First-principles data

Calculations on the Fe$_7$Mn(010) surface (Cmmm, no. 65) (d$_{slab}$ = 7.9 Å) with PBEsol yield a work function of 5.0 eV.

Calculations on the (110) surface of Ti2CoCu (Fm-3m) (6.3 Å film) with r²SCAN yield a work function of 4.1 eV.

Calculations on the PtCaSiGe$_2$(100) surface (I4mm, no. 107) (d$_{slab}$ = 4.4 Å) with r²SCAN+SOC yield a work function of 4.4 eV.

With PBEsol, we obtain for the (001) surface of Ti5NbAl6 (Immm) (17.8 Å film) a work function of 4.1 eV.

Calculations on the (10-10) surface of Sn3Sb2Se6 (P-31m) (12.1 Å film) with LDA (remark: doubtful: the cell's symmetry or starting geometry may have kept it from a lower structure) yield a work function of 4.6 eV.

Calculations on a two-dimensional structure of SbTeBr (P3m1, no. 156) (thickness of 3 layers) with LAK (remark: doubtful) yield a work function of 6.5 eV.

Calculations on the CoHfSi(100) surface (I4/mmm, no. 139) (d$_{slab}$ = 3.7 Å) with r²SCAN yield a work function of 4.5 eV.

With PBEsol, we obtain for the (10-10) surface of BaRhPt2Ga4 (R-3m) (6.1 Å film) a work function of 3.9 eV.

With r²SCAN, we obtain for the NiBa$_2$O$_4$(001) surface (I4/mmm, no. 139) (d$_{slab}$ = 6.4 Å) a work function of 3.1 eV.

Calculations on the NiSrGe$_2$(11-20) surface (R-3m, no. 166) (d$_{slab}$ = 8.0 Å) with r²SCAN yield a work function of 3.5 eV.

With PBEsol, we obtain for a (0001) slab of In$_3$Rh$_2$ (t ≈ 11 Å, outermost In atoms replaced with Ga) a work function of 4.7 eV.

Calculations on a neutral Te vacancy defect (next to 1 V and 2 Zr) in a sheet of VZrTe$_4$ (supercell size: 36 atoms) with r²SCAN (remark: doubtful) yield a work function of 5.3 eV.